[PBE0-D3(BJ)//ωB97X-D3(BJ)] gaseous SbMe, name: methylantimony (remark: not checked against measurements): vertical ionization potential = 8.04 eV, adiabatic ionization potential = 7.97 eV, vertical electron affinity (VEA) = 0.89 eV, EA_adiab = 0.96 eV, vertical detachment energy (VDE) of the anion = 0.94 eV
[B2GP-PLYP-D3(BJ)//ωB97X-D3(BJ)] gaseous Co(O)H2, name: dihydridooxocobalt (remark: not checked against measurements; the double hybrid and the other functionals disagree; a ground state's spin is unsure; spin-contaminated): vertical detachment energy (VDE) of the anion = 1.38 eV
[r2SCAN + SOC] GaPdY in Pnma, No. 62, at the r2SCAN equilibrium geometry, lattice constants ordered b < a < c: ballistic-limit conductance per cross-sectional area, current crossing the (001) plane = 0.344 ×10¹⁵ S/m², ballistic-limit conductance per cross-sectional area, current crossing the (100) plane = 0.498 ×10¹⁵ S/m², ballistic-limit conductance per cross-sectional area, current crossing the (010) plane = 0.501 ×10¹⁵ S/m², ballistic-limit conductance per cross-sectional area, current crossing the (110) plane = 0.520 ×10¹⁵ S/m², ballistic-limit conductance per cross-sectional area, current crossing the (101) plane = 0.453 ×10¹⁵ S/m², ballistic-limit conductance per cross-sectional area, current crossing the (011) plane = 0.470 ×10¹⁵ S/m²
[ωB97M-V//r2SCAN+rVV10] amorphous SiO2 (4.1 OH/nm²), etch step (*O)SiF3 + H2O(g) → *OH + SiF3(OH)(g) (H2O breaking the last Si-O back bond; once the site has reacted with 1 HF), initial first coordination shell of one Si: F at 1.56, 1.57, 1.57 Å and O at 1.59 Å, in-plane cell area 1.45 nm² (remark: r2SCAN+rVV10 missed its lab check on barriers; a higher saddle may lie on the way; one patch of a glass that a learned potential made; one site of one small amorphous model; the surface is metastable, as it has a lower form): activation energy from the adsorbed state = 1.32 eV, transition state energy with respect to the separated reactants = 0.57 eV, reverse activation barrier relative to the adsorbed products = 1.15 eV
[ωB97X-D3(BJ)] protonolysis reaction Ir(CH2CHCH2)(CO)3(g) + CH3OH(g) → Ir(CH3O)(CO)3(g) + CH3CHCH2(g): interatomic distance R(Ir-O) of the newly created bond in the first product = 1.97 Å, Mayer bond order (MBO) of the newly formed Ir–O bond in the first product = 0.71, Hirshfeld charge of Ir in the first product = 0.04 e, distance between the newly bonded H and C atoms in the second product = 1.10 Å, H–C Mayer bond order in the second product (new bond) = 0.96
[B2GP-PLYP-D3(BJ)//ωB97X-D3(BJ)] gas-phase dissociative ionization e⁻ + AlMe3 → AlMe2⁺ + CH3 + 2 e⁻ (remark: not checked against measurements): minimum energy thermochemically required for the reaction at 0 K = 9.55 eV
[rev-vdW-DF2] CH3CCH adsorbed on the Al/Ni termination of NiAl(110) (remark: this method missed its lab check): ΔE_ads (negative for stable adsorption) = -2.01 eV, formation energy referenced to gas-phase CH4 and H2 = 2.83 eV
[optB86b-vdW on r2SCAN geometries] titanium trialuminide in I4/mmm, No. 139, point defect Sn_Al, most stable of the symmetry-inequivalent sites (remark: not checked against measurements): E_sol(Sn), μ_Sn = E_bulk(Sn), μ_Al = E_bulk(Al) = 0.36 eV